crystal & symmetry & case & functional & remark & substitution energy [eV] \\
\hline
Hf₃ZrS₈ & P-3m1 & Y_Hf (site 1 of 2), 1 in 9 & SevenNet-0 (machine-learned potential) & doubtful: it includes the strain energy of another functional's geometry & 0.3 \\
YB₂C₂ & C2/m & N_B, 1 in 12 & GGA-PBE & - & 3.4 \\
GeSi₄ & C2/m & Al_Ge, 1 in 6 & GGA-PBE & - & 0.7 \\
TaNbAsP & Imm2 & Si_As, 1 in 9 & GGA-PBE & doubtful & 0.7 \\
CaSnF₆ & R-3 & In_Sn, 1 in 4 & GGA-PBE & - & 3.6 \\
In₃Ga₂AlN₆ & Cm & Si_Ga (site 1 of 2), 1 in 6 & r²SCAN & - & -0.5 \\
PtHg₂ & P4/mmm & Co_Pt, 1 in 8 & GGA-PBEsol & - & 0.9 \\
Hf₃ZrO₈ & P1 & P_O (site 8 of 8), 1 in 16 & GGA-PBE & doubtful & 7.8 \\
InGaMgO₄ & R3m & Li_Mg, 1 in 4 & MACE-MPA-0 (machine-learned potential) & - & 2.7 \\
distorted 1T-NbTe₂ & - & In_Nb (site 1 of 2), 1 in 9 & r²SCAN+D3(BJ) & - & 2.4 \\
LaYNb₂O₈ & C2 & Sn_Nb (site 2 of 2), 1 in 4 & GGA-PBEsol & - & 6.4 \\
WMo₂ & P-3m1 & Ta_W, 1 in 9 & r²SCAN & - & -0.5 \\
Na₃Li₃Bi₂ & P-6m2 & Se_Bi (next to 2 Li and 9 Na), 1 in 6 & LDA & doubtful: it includes the strain energy of another functional's geometry & -1.1 \\
Cs₄Au₇Sn₂ & R-3m & Al_Sn, 1 in 4 & r²SCAN & - & -0.1 \\
NbSiC₂ & P3m1 & Zr_Nb (site 1 of 2), 1 in 8 & r²SCAN & - & -0.4 \\
Ge₆Si & P-1 & Bi_Ge (site 1 of 6), 1 in 24 & r²SCAN & doubtful: it includes the strain energy of another functional's geometry & 1.5 \\
Ta2NbN3 & P-6 & S substituting for N, 1 in 18 & GGA-PBEsol & doubtful: it includes the strain energy of another functional's geometry & 3.8 \\
InGa₄As₅ & R3m & Mg_Ga (site 1 of 4), 1 in 16 & GGA-PBEsol & - & 0.3 \\
SiSn & P3m1 & Pb_Sn (next to 4 Sn), 1 in 12 & MACE-MPA-0 (machine-learned potential) & - & 0.6 \\
CaMgF₄ & Cmmm & Li_Mg, 1 in 4 & PBE+D3(BJ) & doubtful: it includes the strain energy of another functional's geometry & 5.3 \\
GeSi₅ & P-1 & C_Ge, 1 in 4 & LDA & doubtful: it includes the strain energy of another functional's geometry & 1.7 \\
GeSi3O8 & Immm & Al substituting for Si (site 1 of 2), 1 in 9 & GGA-PBEsol & - & 0.9 \\
Ba₂ZrTiO₆ & Fm-3m & F_O, 1 in 24 & r²SCAN+D3(BJ) & doubtful & -0.1 \\
Ge₃SSeTe & P3m1 & In_Ge (next to 3 S and 3 Se), 1 in 12 & LAK & doubtful: it includes the strain energy of another functional's geometry & -0.7 \\
NbReSi & P31m & As_Si (6-fold site), 1 in 9 & AM05 & doubtful: it includes the strain energy of another functional's geometry & 1.3 \\
HfSnSi2O8 & I-4m2 & Sb substituting for Si (site 2 of 2), 1 in 6 & PET-OMat-S (machine-learned potential) & - & 6.5 \\
Li₂Mg & Cmcm & Sn_Mg, 1 in 12 & GGA-PBEsol & doubtful: it includes the strain energy of another functional's geometry & -1.5 \\
WMoS3Se & P3m1 & Nb substituting for W, 1 in 4 & r²SCAN+D3(BJ) & - & -1.0 \\
TiO₂ & C2 & F_O (site 3 of 5), 1 in 16 & GGA-PBEsol & - & 0.8 \\
In₃GaSbP₃ & R3m & Cd_Ga, 1 in 4 & r²SCAN+SOC & doubtful: it includes the strain energy of another functional's geometry & 0.8 \\
TlAg2I3 & Cmcm & Cl substituting for I (2-fold site), 1 in 12 & PW91 & doubtful: it includes the strain energy of another functional's geometry & -0.3 \\
KO$_{3}$Br & R3m & Rb substituting for K, 1-in-7 replacement & r²SCAN+D3(BJ) & doubtful: it includes the strain energy of another functional's geometry & -0.1 \\